| Compound | System | Functional | Result |
|---|---|---|---|
| cyclo-C(CHC)CHCHCHCH adsorbed on Co(0001) | - | rev-vdW-DF2 | nearest surface Co distance from adsorbate C 1.86 Å; longest carbon-carbon bond length in the adsorbate 1.47 Å |
| benzene adsorbed on bare CoSi2(111), ending in a Si-Co-Si trilayer | coverage 0.91 per nm², intact | r²SCAN+rVV10 | minimum C-Co distance between adsorbate C and surface Co 2.14 Å; minimum C-Si distance between adsorbate C and surface Si 2.07 Å; largest Δd(C-C) on adsorption 0.147 Å |